First-principles data

| formula | symmetry | case | theory | remark | result |
|---|---|---|---|---|---|
| Cu | Fm-3m | Cu-site W at the energy barrier top for 1/6[11-2] shear on (111) | r2SCAN | - | tungsten Bader net charge at the nearest site to the fault plane 0.58 e; nearest-neighbour distance of W at the site closest to the fault plane 2.521 Å; Bader charge on W in the bulk-like region far from the fault 0.58 e; shortest interatomic distance to W at a site far from the fault 2.565 Å; relaxation volume far from the fault 5.8 Å^3 |
| gas-phase dissociation P(NMe2)3 → P(NMe2)2 + NMe2 | - | - | ωB97M-V//ωB97X-D3(BJ) | not checked against measurements | dissociation energy at 0 K 2.97 eV |
| CuAl2 | I4/mcm | N trapped at a vacancy of Cu, N next to 4 Al, including the vacancy's formation, N taken from N2 gas, removed Cu referred to the pure element | r²SCAN+rVV10 on rescaled r²SCAN geometries | not checked against measurements | heat of solution without zero-point correction -0.63 eV; ZPE-corrected solution energy (ZPE from r2SCAN) -0.61 eV |
| gas-phase dissociative ionization e⁻ + InF3(PMe3) → InF2(PMe3)⁺ + F + 2 e⁻ | - | - | ωB97M-V//ωB97X-D3(BJ) | not checked against measurements | thermodynamic threshold energy at 0 K 11.42 eV |